DFT results

Q: What does PET-OMat-S (machine-learned potential) give for a neutral H interstitial in Mg3Y2Si3N8 [Pm] (32-atom cell, from the pure elements)?
A: The ΔEf is -0.35 eV.

Q: What does HSE12s give for the (10-11) Hf3Sc2N4 surface [P-3m1] (8.1 Å thick film)?
A: The calculated bandgap is 0.00 eV.

Task: estimate the HISS result for Nb8N [P42/mnm].
Answer: density of states within about 0.4 eV of the Fermi energy 0.673 states/eV per atom

Q: What does DFT (r2SCAN) give for Lu substituting for U in UFeC2 [P4/nmm] (1 in 8)?
A: The unit cell dimension a is 3.498 angstrom, the lattice parameter c is 7.085 angstrom, the average of the 13 shortest interatomic distances from the doping site is 2.695 angstrom and the ΔV/V (per-atom volumes) is -0.278 %.

Q: What does HISS give for Cu5Pt2Ge [Pbam]?
A: The density of states within about 0.4 eV of the Fermi energy is 0.221 states/eV per atom.

Q: What does DFT (PBEsol) give for the (001) surface of LiMgCl2Br [P21/m] (9.0 Å film)?
A: The ionization energy is 7.79 eV.

Q: What does PBEsol+DMFT give for α-VSr2O4 [I4/mmm]?
A: The largest long-lived d-shell local moment in the paramagnetic state is 0.698 μ_B and the max. d-shell μ_inst is 1.576 μ_B.

Q: What does r²SCAN+SOC give for the (0001) CaSr3Ba3 surface [P6_3/m] (6.9 Å thick film)?
A: The workfunction is 2.43 eV.

Task: estimate the DFT (PBEsol) result for Ni7W6 [R-3m].
Answer: bulk modulus B0 298 GPa

Task: estimate the BEEF-vdW result for La3Si2CO9F3 [Amm2] (remark: doubtful: it includes the strain energy of another functional's geometry).
Answer: alloy formation enthalpy from the P-62m parent compounds LaCO3F and LaSiO3F 20.41 meV/atom

Task: estimate the DFT (PBEsol) result for CsNaHgF6 [P312].
Answer: density of states within about 0.2 eV of the Fermi energy 1.203 states/eV per atom

Q: What does DFT (r2SCAN) give for Al3FeZr3Si2 [P-62m]?
A: The density of states within about 0.2 eV of the Fermi energy is 0.597 states/eV per atom.